We ran RPBE on Ge3 La1 Rh1(001) (No. 107) (slab: large) and found that its adsorption energy of CO by RPBE is -1.119 eV.
We ran r2SCAN meta-GGA on Co2 Zn1 Zr2(011) (No. 71) and found that its work function is 3.60 eV.